Computed values

Y6CmO12 in R-3 was studied in r²SCAN shifted to the HSE06 gap, where its refractive index n (λ → ∞) equals 2.21, its ε_inf equals 4.89, its real part of the complex refractive index at 589 nm equals 2.49, its long-wavelength Δn equals 0.072, its 589 nm birefringence equals 0.064 and its direct absorption onset at α = 1 μm⁻¹ equals 1.95 eV. Within r²SCAN+rVV10 shifted to the HSE06 gap, CoSc7Br12 in R-3 is found to have a refractive index n (λ → ∞) of 2.76, an ε_inf of 7.61, a real part of the complex refractive index at 589 nm of 2.16, a long-wavelength Δn of 0.601, a 589 nm birefringence of 0.037 and a direct absorption onset at α = 1 μm⁻¹ of 0.69 eV. Within r²SCAN+U shifted to the HSE06 gap, HgMnSe2O8 in C2/m is found to have a refractive index n (λ → ∞) of 1.87, an ε_inf of 3.48, a real part of the complex refractive index at 589 nm of 1.92, a long-wavelength Δn of 0.061, a 589 nm birefringence of 0.073 and a direct absorption onset at α = 1 μm⁻¹ of 2.86 eV. Within r²SCAN shifted to the HSE06 gap, CsNaSnF6 in P312 is found to have a refractive index n (λ → ∞) of 1.37, an ε_inf of 1.88, a real part of the complex refractive index at 589 nm of 1.38, a long-wavelength Δn of 0.002, a 589 nm birefringence of 0.001 and a V-number of 85. Within r²SCAN shifted to the HSE06 gap, K4Mo2O6S2·3H2O in C2/c is found to have a refractive index n (λ → ∞) of 1.78, an ε_inf of 3.19, a real part of the complex refractive index at 589 nm of 1.84, a long-wavelength Δn of 0.098, a 589 nm birefringence of 0.126 and a V-number of 20. C22H24N2O6S in P1 was studied in r²SCAN+rVV10 shifted to the HSE06 gap, where its refractive index n (λ → ∞) equals 1.72, its ε_inf equals 2.96, its real part of the complex refractive index at 589 nm equals 1.77, its long-wavelength Δn equals 0.256, its 589 nm birefringence equals 0.286 and its V-number equals 19. Within r²SCAN+rVV10 shifted to the HSE06 gap, NbVS4 in Cmm2 is found to have a refractive index n (λ → ∞) of 3.67, an ε_inf of 13.5, a real part of the complex refractive index at 589 nm of 3.10, a long-wavelength Δn of 0.662, a 589 nm birefringence of 0.804 and a direct absorption onset at α = 1 μm⁻¹ of 1.12 eV. SrB2Se4 in P21/c was studied in r²SCAN shifted to the HSE06 gap, where its refractive index n (λ → ∞) equals 2.36, its ε_inf equals 5.59, its real part of the complex refractive index at 589 nm equals 2.47, its long-wavelength Δn equals 0.071, its 589 nm birefringence equals 0.085 and its V-number equals 17. TiRhBi in F-43m was studied in r²SCAN shifted to the HSE06 gap, where its refractive index n (λ → ∞) equals 4.26, its ε_inf equals 18.1, its real part of the complex refractive index at 589 nm equals 7.21, its direct absorption onset at α = 1 μm⁻¹ equals 2.06 eV, its calculated E_onset − Eg equals 0.78 eV and its direct absorption onset at α = 10 μm⁻¹ equals 2.10 eV. Bi2BaO6 in P-31m was studied in r²SCAN shifted to the HSE06 gap, where its refractive index n (λ → ∞) equals 2.00, its ε_inf equals 3.98, its real part of the complex refractive index at 589 nm equals 2.08, its long-wavelength Δn equals 0.062, its 589 nm birefringence equals 0.072 and its V-number equals 14. TlYGeCl6 in P312 was studied in r²SCAN+rVV10 shifted to the HSE06 gap, where its refractive index n (λ → ∞) equals 1.92, its ε_inf equals 3.68, its real part of the complex refractive index at 589 nm equals 1.98, its long-wavelength Δn equals 0.032, its 589 nm birefringence equals 0.038 and its V-number equals 21. Within r²SCAN+U shifted to the HSE06 gap, Fe2Li6O7 in P-1 is found to have a refractive index n (λ → ∞) of 2.18, an ε_inf of 4.75, a real part of the complex refractive index at 589 nm of 2.35, a long-wavelength Δn of 0.318, a 589 nm birefringence of 0.429 and a direct absorption onset at α = 1 μm⁻¹ of 2.79 eV. Rb2Mo3O9(SeO3) in P63 was studied in r²SCAN shifted to the HSE06 gap, where its refractive index n (λ → ∞) equals 2.07, its ε_inf equals 4.30, its real part of the complex refractive index at 589 nm equals 2.15, its long-wavelength Δn equals 0.047, its 589 nm birefringence equals 0.061 and its V-number equals 18. Within r²SCAN+rVV10 shifted to the HSE06 gap, Tl2Ag2USe4 in C2/m is found to have a refractive index n (λ → ∞) of 2.92, an ε_inf of 8.51, a real part of the complex refractive index at 589 nm of 3.33, a long-wavelength Δn of 0.136, a 589 nm birefringence of 0.345 and a direct absorption onset at α = 1 μm⁻¹ of 1.69 eV. Within r²SCAN shifted to the HSE06 gap, ReK3Cl2F6 in C2/m is found to have a refractive index n (λ → ∞) of 1.57, an ε_inf of 2.47, a long-wavelength Δn of 0.051, a 589 nm birefringence of 0.809, a direct absorption onset at α = 1 μm⁻¹ of 1.99 eV and a calculated E_onset − Eg of 0.00 eV. Dy3NdS6 in P21/m was studied in r²SCAN shifted to the HSE06 gap, where its refractive index n (λ → ∞) equals 2.50, its ε_inf equals 6.26, its real part of the complex refractive index at 589 nm equals 2.68, its long-wavelength Δn equals 0.027, its 589 nm birefringence equals 0.039 and its direct absorption onset at α = 1 μm⁻¹ equals 2.45 eV.